Computed values

Calculations on SrZn2GaSn in Imm2 with HSE06 yield a formation energy of -0.35 eV per atom.